Simulation summary

PBEsol on HSE06 geometries run on o-phase Hf0.5Zr0.5O2(100) on an amorphous Al2O3 layer, interstitial O (charge +2; spin moment 2 μB; 0.6 Å into the amorphous Al2O3 from the interface; nearest its centre are O at 0.0 Å, O at 1.2 Å and O at 2.2 Å) in a stack (remark: atoms' shifts narrowly missed their lab check; one small model of the interface; the alloy is an ordered stand-in; a lower structure may be missing) finished: change in initial-state O 1s binding energy caused by the defect at one atom 2.7 Å from its centre = 0.68 eV, change in initial-state Al 2p binding energy caused by the defect at one atom 2.8 Å from its centre = 1.00 eV, change in initial-state O 1s binding energy caused by the defect at one atom 2.8 Å from its centre = 0.51 eV, change in initial-state Zr 3d binding energy caused by the defect at one atom 2.9 Å from its centre = 0.40 eV, change in initial-state Al 2p binding energy caused by the defect at one atom 3.0 Å from its centre = 0.38 eV, change in initial-state Hf 4f binding energy caused by the defect at one atom 3.2 Å from its centre = 0.44 eV
r2SCAN ΔSCF run on metal-insulator-metal stack (amorphous HfO2, Ti3AlC(001) electrodes), Ti atom (bonded to 1 N at 2.01 Å, 1 O at 2.01 Å, 1 C at 2.08 Å and 2 Al at 2.89 to 3.11 Å; bonded to the added N; in the electrode's outer plane) at interstitial N (0.3 Å outside the electrode's outer plane) in a stack (remark: atoms' shifts narrowly missed their lab check; one small model of the interface; the stack's own moments are left out) finished: XPS binding-energy shift of Ti 2p from the same atom's defect-free value = 0.25 eV
ωB97M-V with measured sublimation enthalpies run on the reaction Cu(hfac)2(g) + 3 (CH3)3CNH2(g) → Cu(s) + Hhfac(g) + 3 CH3C(CH2)CH3(g) + 3 HCN(g) + 2 CO(g) + 6 HF(g), Hhfac: hexafluoroacetylacetone (enol), hfac: hexafluoroacetylacetonate (remark: this method missed its lab check) finished: reaction enthalpy ΔH at T = 298 K = 4.89 eV
DFT-r2SCAN run on H solute at the fcc Ir Σ3 (112)[1-10] STGB, solute concentration per unit boundary area: 1.38 nm⁻² (remark: this method missed its lab check) finished: segregation energy at the most favorable segregation site, referenced to the lowest-energy bulk Ir site (negative means segregation is favorable) = -0.71 eV
r2SCAN on HSE06 geometries run on C (Fd-3m), Na on C's site, charge -2, spin 1/2, about C3v symmetry, nucleus: C with 4 C at 1.47 to 1.56 Å and 1 Na at 2.46 Å, 1.47 Å from the atom with the most spin, mean of 3 alike finished: Voronoi spin population of the atom = -0.008 electrons
transition-state theory on HSE06-D3(BJ) on r2SCAN+rVV10 geometries run on one F atom on free-standing monolayer h-BN with a 21.8° tilt boundary of pentagons and heptagons, with B-B bonds, the relaxed defect's two sides differ, and one is called the upper (remark: not checked against measurements; bonds of the sheet break open; rough, by a factor of ten or more; no tunnelling) finished: log10 k in s⁻¹ for penetration from the landing site, arrival from above, 25 °C = -45.4, log10 k in s⁻¹ for penetration from the landing site, arrival from above, 400 °C = -13.2
ωB97M-V/SMD//B3LYP-D4 run on aqueous cleavage of the Si-N bond of Si(OPO(OH)2)(OH)2-NHSiH3 (a cluster model of nitride in phosphoric acid) by two HF, 3 additional explicit water molecules, 1 M preassociated etchant, associative pathway (remark: this method missed its lab check; the change with temperature is unreliable; ωB97M-V's Si-N barriers are far below those from measured etch rates) finished: Gibbs free energy barrier at 80 °C (largest rise from the reactants or any preceding minimum) = 35.8 kJ/mol, log10(k_Eyring/s⁻¹) per bond at 80 °C with 1 mol/L pre-associated etchant = 7.6
DFT-PBEsol run on elemental silver (Ag) (Fm-3m), substitutional Ni on the Ag site at the 1/2⟨110⟩ edge dislocation, slip vector 1/2⟨110⟩ on (111), line sense along ⟨112⟩, one defect per 9.9 Å of dislocation length finished: distance between Ni and its closest neighboring atom at the core = 2.64 Å, Löwdin charge on Ni at the dislocation core = 0.04 e, distance from the dislocation core center to the most stable site = 5.5 Å, percentage excess in Voronoi volume at its preferred site in the pristine core = -2.0 %
ωB97M-V/SMD//B3LYP-D4 run on the aqueous oxidation of the Si-Si bond of SiH(OH)-SiH2 in the ring SiH(OH)(SiH2)3 (a cluster model of amorphous silicon) by H2O2, 3 further explicit waters, etchant at 1 mol/L, multistep oxidation (remark: this method missed its lab check; the change with temperature is unreliable) finished: Gibbs free energy barrier at 80 °C (largest rise from the reactants or any preceding minimum) = 91.3 kJ/mol, log10(k_Eyring/s⁻¹) per bond at 80 °C with 1 mol/L etchant = -0.6
rev-vdW-DF2 run on bare Rh(111) surface, ordered monolayer of the thiol C7H8S (R-SH → RS* + ½ H2, R = benzyl) (remark: not checked against measurements; a small difference, which magnifies errors) finished: ΔE per added molecule (3.22 → 4.02 molecules/nm², ΔE < 0 favorable) = -2.2 eV, ΔE per added molecule (4.02 → 4.60 molecules/nm², ΔE < 0 favorable) = -0.9 eV
rev-vdW-DF2 run on SiH2I2 adsorbed on Si-terminated tetragonal WSi2(112) precovered with 14.5 F per nm², 1.24 nm² cell (remark: the surface itself rearranges; the layer rearranges into a lower form than its reference; may include a further rebuilding of the surface) finished: intra-adsorbate I–Si bond length = 2.44 Å, maximum Si–H bond distance in the adsorbate = 1.50 Å
r2SCAN+rVV10 with HSE06 band edges run on MgZnSe2 (P-4m2), Ru_Zn center, alloy with ordered site occupancies, growth conditions best suited to forming the defect, μ_Ru − μ_Ru(elemental) = 0 eV, μ_Zn − μ_Zn(elemental) = -0.83 eV (remark: not checked against measurements) finished: defect formation energy at the valence band maximum (q = +2) = 0.85 eV, defect formation energy at the valence band maximum (q = +1) = 1.44 eV, defect formation energy at the valence band maximum (q = 0) = 2.54 eV, defect formation energy at the valence band maximum (q = -1) = 4.84 eV, defect formation enthalpy with the Fermi energy at midgap = 2.54 eV
LC-ωPBE-D3(BJ)/SMD//B3LYP-D4 run on the aqueous cleavage of the Si-Si bond of SiH2(SiH3)-SiH3 (a cluster model of silicon) by water, no further explicit waters, etchant at 1 mol/L, direct path with no adduct (remark: this method missed its lab check) finished: ΔG of the reactant complex vs. separated reactants (25 °C) = 10.9 kJ/mol, relative free energy of the transition state with respect to the separated reactants, Si-O forms, Si-Si breaks and H transfers, 25 °C = 193.2 kJ/mol, Gibbs free energy of the product complex relative to the separated reactants at 25 °C = -36.4 kJ/mol
PBE0-D3(BJ)/SMD//B3LYP-D4 run on the aqueous oxidation of the Si-H bond of Si(CH3)3-H (a cluster model of hydrogen-rich SiC or SiCO) by peracetic acid, 3 further explicit waters, etchant at 1 mol/L, one-step oxidation (remark: this method missed its lab check) finished: ΔG of the reactant complex vs. separated reactants (25 °C) = 20.9 kJ/mol, Gibbs free energy of activation relative to the separated reactants at 25 °C (Si–O and H–O forming, Si–H and O–O breaking, 2 H transferred) = 99.9 kJ/mol, Gibbs free energy of the product complex relative to the separated reactants at 25 °C = -421.0 kJ/mol
PBE0-D3(BJ) on r2SCAN+rVV10 geometries run on amorphous Si4O5N2, reaction Si-N + HBr → Si-Br + H-N of one molecule with one Si-N bond, at one 1.62 Å bond picked for a low transition state, with the attacked Si bonded to 4 N, and the leaving N to 2 Si at an angle of 142° to the bond (remark: barely checked against measurements; a learned potential made the glass; probably about 0.2 eV too low, to judge by coupled cluster on molecules; the highest of 2 saddles; the attacked bond doesn't fully break) finished: energy of the activated complex relative to the free gas and the bare glass = -0.27 eV, activation energy relative to the molecule's lowest-energy state next to the bond = 0.19 eV
RPBE//r2SCAN+rVV10 run on fluorinated (-111) surface of monoclinic ZrO2 with 18.0 F atoms per nm², reaction Zr(DME)* + 4 F* → Zr vacancy + ZrF4(DME)(g) (DME = 1,2-dimethoxyethane) at a top Zr atom (originally bonded to 6 F; already out on the surface, 6.4 Å from its lattice site), on a reconstructed surface, cell area 1.33 nm² (remark: not checked against measurements; includes a rearrangement of the surface; the surface has many rebuilt forms, and lower ones may exist; the surface is metastable, as it has a lower form) finished: energy to desorb the etch product = 0.27 eV
DFT-PBEsol run on Q³ α-cristobalite SiO2(101) surface (4.9 SiOH nm⁻²), band of the O-H stretch of OH bonded to Si (one mode per cell) at the reacting site before the step O-Ru(C5H5)* + HCOOH → O-Ru(O2CH)* + CpH (earlier: RuCp2 binds at O-H and loses Cp as CpH), supercell cross-section 1.6 nm² (remark: not checked against measurements) finished: IR intensity per cell with the field normal to the surface = 2.1 km/mol
r2SCAN+rVV10 run on pristine α-Al2O3(0001), reaction AlCl3* + en(g) → AlCl3(en)* (en = ethylenediamine) at a top Al atom (originally bonded to 3 O), 1.37 nm^2 surface supercell (remark: not checked against measurements; a state may be metastable) finished: ΔE of ligand uptake = -0.03 eV
DFT (LDA) run on bilayer of α-In2Se3-type In2S3 (fourfold side up) on α-In2Se3-type In2S3 (fourfold side down) sliding from AbBcA BaCcB to AbBcA CbAaC stacking, -2% in-plane biaxial strain, sites labeled bottom to top, uppercase for anions and lowercase for cations (remark: the same calculation in r2SCAN+rVV10 missed its lab check; a layer's own planes slip at some shifts, so it may keep its form only by symmetry) finished: width of a shear domain wall in the Frenkel–Kontorova model = 3.49 nm
HSE06 at r2SCAN's lattice run on aluminum nitride (AlN), B_Al-V_N complex, charge state +2, Cs symmetry finished: average B–N bond length over 3 bonds to the defect B = 1.526 Å
PW6B95-D3(BJ)//ωB97X-D3(BJ) run on formation of [CuH(acac)Cl] from [Cu(acac)] and HCl by gas-phase oxidative addition, acac: acetylacetonate (remark: the same calculation in ωB97M-V missed its lab check on transition metals' reaction enthalpies; a species has a lower, rearranged form; a species is a high-lying triplet, not what would really form) finished: H(products) − H(reactants) at 298 K = 117.5 kJ/mol
PBE0-D3(BJ) on r2SCAN+rVV10 geometries run on a-Al2SiO5, reaction Al-O + NH3 → Al-NH2 + H-O of one molecule with one Al-O bond, single typical site: bond length 1.8 Å, Al under attack with 4 O neighbors, departing O with 3 Al neighbors and angles to the bond of 123° and 127° (remark: not checked against measurements; a learned potential made the glass; other bonds change too; the search is unsure in glasses with a metal) finished: relative energy ΔE of the reactant complex (free gas + empty glass = 0) = 1.93 eV
ωB97X-D3(BJ) run on gas-phase reaction Mo(MeCp)(CO)(NO) + C6H5OH → MoH(OC6H5)(MeCp)(CO)(NO), second reactant: a molecular model of a phenolic hydroxyl; surface modeled: an oxidised carbon mask, or a resist (remark: the path may end in a higher isomer of the product) finished: Δ_rS(298 K, 1 bar) = -187.1 J/(mol K), zero-point energy correction to the reaction enthalpy = -4.1 kJ/mol
DFT-r2SCAN run on amorphous indium-gallium oxide (1:2 In:Ga), In atom (neighbours O at 2.04, 2.07, 2.13, 2.23, 2.33 and 2.59 Å; nearest metal Ga at 3.15 Å; 2.71 Å from the defect) at interstitial H (charge +1; as a hydroxyl; nearest metals Ga at 2.5 Å, Ga at 2.7 Å, Ga at 2.7 Å, In at 2.7 Å and Ga at 3.3 Å) (remark: not checked against measurements; a learned potential made the glass; without the cell's charged background, about 0.2 eV higher per unit of positive charge; with the core hole its sign may differ) finished: initial-state In 1s core-level binding energy shift relative to the In average in the defect-free film = -0.03 eV, In 1s binding energy shift in the initial-state approximation, relative to the same atom without the defect = 0.19 eV
HSE06-D3(BJ)//r2SCAN+rVV10 run on GaF3(01-12), fivefold site, reaction Ga(acnac)* + 2 F* → Ga vacancy + GaF2(acnac)(g) (acnac = 4-iminopent-2-en-2-olate) at a top Ga atom (originally bonded to 5 F), 2.01 nm^2 surface supercell (remark: not checked against measurements) finished: energy to desorb the etch product = 4.33 eV
HSE06 on r2SCAN geometries run on amorphous gallium-zinc oxide (2:1 Ga:Zn), Ga atom (neighbours O at 1.79, 1.84, 1.86 and 1.92 Å; nearest metal Ga at 2.86 Å; 3.55 Å from the defect) at an O vacancy (charge +2; the missing O was bonded to 3 Ga; nearest metals Ga at 2.0 Å, Ga at 2.5 Å, Ga at 3.1 Å, Ga at 3.5 Å and Ga at 3.5 Å) (remark: such values missed their lab check; a learned potential made the glass; the sign means little, as η is near 1) finished: ⁷¹Ga NMR quadrupolar coupling parameter C_Q = -21.9 MHz, quadrupolar asymmetry parameter η_Q = 0.94
r2SCAN+rVV10 run on fluorinated monoclinic HfO2(-111), with 18.3 F per nm², ligand transfer F* + SiHCl(CH3)2 → H* + SiFCl(CH3)2, which hands H to a top Hf atom (originally bonded to 5 F and 3 O), 1.31 nm² cell (remark: the product has a lower form; the starting site has a lower form; the surface is metastable, as it has a lower form) finished: zero-point correction to ΔE_r, non-interacting reactants to non-interacting products = -0.01 eV
r2SCAN ΔSCF on r2SCAN+rVV10 geometries run on hydroxylated monoclinic ZrO2(-111), with 4.5 bridging OH per nm², C atom (bonded to H and 2 C, and to Zr of the surface) of intact adsorbed MgCp2, coverage 0.75 per nm² (remark: its lab check passed, but had no case like this; partly dissociated, with a bond stretched by over 18%; a bond of the surface opens) finished: C 1s BE (vs. E_vac of the adsorbate-free surface, one-point calibration to experiment) = 288.01 eV
r2SCAN+rVV10 run on N atom adsorbed on the clean Ni(100) surface, θ = 1.04 nm⁻² finished: total Bader charge summed over the adsorbate atoms, net of nuclear charge = -1.05 e, work function change upon adsorption = 0.06 eV, magnitude of the net Hirshfeld spin moment on the adsorbate = 0.09 μB
r2SCAN ΔSCF on HSE06 geometries run on Al2O3/As-terminated GaAs(001), Al atom (bonded to 4 O at 1.79 to 1.91 Å and 1 Cl at 2.32 Å; bonded to the added Cl; 2.1 Å into the amorphous Al2O3 from the interface) at an As dangling bond (backed by two Ga) with added Cl (charge 0; 0.5 Å into the GaAs from the interface) in a stack (remark: atoms' shifts narrowly missed their lab check; one small model of the interface; the passivant doesn't stay bonded at the defect; the defect has rebonded away from its first site; the frozen core made Al's shifts 12% off in test molecules) finished: XPS binding-energy shift of Al 2p from the same atom's defect-free value = -0.24 eV
LAK on r2SCAN geometries run on a-In–Ga–Zn–O with cation ratio In:Ga:Zn = 2:3:1, Ga atom (bonded to 5 O; 2.82 Å from the defect) at an O vacancy with one H 2.9 Å away (charge -1; as H on metal; the missing O was bonded to 1 In and 2 Ga; the metals nearest to the vacant site are Ga at 1.4 Å, Ga at 1.6 Å, In at 2.2 Å, Ga at 2.8 Å and Ga at 3.5 Å) (remark: such values missed their lab check; a learned potential made the glass; metals trap two of the electrons, and in HSE06 such forms are almost never as stable as charge +1) finished: ⁷¹Ga NMR quadrupolar coupling parameter C_Q = -16.1 MHz
optB86b-vdW on r2SCAN geometries run on trimolybdenum silicide (Mo3Si) (Pm-3n), Cr_Mo center, Δμ_i ≤ 0 and vacancy E_f ≥ 0 as the only bounds on the rich limits, no limits from other compounds (remark: not checked against measurements) finished: heat of solution of bulk chromium at the Mo-rich limit = 0.23 eV, heat of solution of bulk chromium at the Si-rich limit = -0.18 eV